Calculated properties

Crystal	Symmetry	System	Functional	Remark	Result
HfZrO4	Pc, No. 7	substitutional S on the O site, polar orthorhombic phase, Hf and Zr in alternate (001) planes, charge -1, spin 1/2, on the O site with 1 Hf and 2 Zr at a mean 2.11 Å, about C1 symmetry, nucleus: Zr with 7 O at 2.01 to 2.34 Å, 3.83 Å from the atom with the most spin	DD-PBE0 on HSE06 geometries	hardly checked against measurements for such a metal; the orbital term is left out, and may be large; the isotropic part lacks core polarization	axial hyperfine parameter b of ⁹¹Zr (defined by A∥ = a + 2b) 0.80 MHz
β-Si3N4(0001) surface terminated with 6.0 NH2 and 6.0 NH per nm²	-	band of the symmetric Si-Cl stretch of Cl bonded to Si (mixed with the skeletal bend at SiH bonded to two Cl and N; one mode per cell) at the reacting site after the step N-H* + SiHCl3 → N-SiHCl2* + HCl, 1.5 nm² cell	rev-vdW-DF2	such values missed their lab check in r2SCAN+rVV10; the product may have lower forms; less sure, as it couples to atoms that were held	band position (harmonic approximation) 486 cm^-1
C	Fd-3m	As on C's site next to interstitial C, charge +2, C1 but nearly Cs symmetry, local vibrational mode: the 3rd highest of 3 found about its light atoms, mostly of atoms other than the defect's C	r2SCAN	-	harmonic wavenumber ν̃ 1458 cm^-1
amorphous In-Ga-Zn-O (In:Ga:Zn = 2:1:3)	-	Zn atom (bonded to 4 O; 3.54 Å from the defect) at an O vacancy (charge +2; the missing O was bonded to 2 Ga and 2 Zn; nearest metals Ga at 2.1 Å, Zn at 2.2 Å, Zn at 2.4 Å, Ga at 2.4 Å and Zn at 3.2 Å)	HSE06 on r²SCAN geometries	such values missed their lab check; a learned potential made the glass	zinc-67 quadrupolar coupling C_Q -28.0 MHz
amorphous In-Ga-Zn-O (In:Ga:Zn = 3:1:1)	-	H atom (neighbours Zn at 1.80 Å (which has 5 O), In at 1.93 Å (4 O); nearest O at 2.59 and 2.71 Å) at an O vacancy holding one H (charge -1; as H on metal; the missing O was bonded to 2 In, 1 Ga and 1 Zn; nearest metals Zn at 2.0 Å, Ga at 2.1 Å, In at 2.3 Å, In at 2.5 Å and In at 3.2 Å)	HSE06 on r²SCAN geometries	such values missed their lab check, which had only other elements; a learned potential made the glass; it may ionize in a larger cell; metals trap two of the electrons, and in HSE06 such forms are almost never as stable as charge +1	²H quadrupole coupling constant C_Q 0.059 MHz; asymmetry parameter η of the electric field gradient tensor 0.12
non-crystalline SiO2 layer over a non-crystalline InGaZnO4 underlayer	-	O atom (bonded to 3 Si at 1.74 to 1.77 Å; 4.5 Å from the defect's centre; 5.7 Å into the amorphous SiO2 from the interface) at an O vacancy (charge +2; 3.2 Å into the amorphous SiO2 from the interface) in a stack	HSE06 ΔSCF	atoms' shifts narrowly missed their lab check; one small model of the interface; includes a wider rearrangement of the stack; atoms move off their sites; includes this model's interface dipole; not converged with the cell's size	oxygen 1s binding energy minus its average over the interior of the amorphous InGaZnO4 lacking the defect 4.78 eV
MgZnSe2	P-4m2, No. 115	substitutional In on the Zn site, an ordered alloy, with the pure elements as reservoirs	rev-vdW-DF2 with HSE06 band edges	not checked against measurements	ΔH_f (E_F = E_VBM + E_g/2) 0.46 eV; preferred defect charge q with the electron chemical potential at mid-gap 1 e
atomic N adsorbed on TiN(111), with a full layer of F in the places of the next N	-	coverage 1.08 per nm²	RPBE	not checked against measurements; an idealized termination; a bond of the surface opens	energy of adsorption, negative when adsorption is favorable -5.53 eV; adsorption energy referenced to half a gas-phase N2 molecule -0.47 eV